Computed values

Mg$_{2}$SSe$_{4}$TeZn$_{4}$ in C2/m
functional: r²SCAN+rVV10
near-Fermi-level density of states (DOS, window half-width ≈ 0.4 eV): 0.139 states/eV per atom